According to MACE-MPA-0 (machine-learned potential), NiAgRu3 (Cm) has a frequency of the lowest Γ-point optical mode (negative values denote imaginary frequencies) of 102.1 1/cm.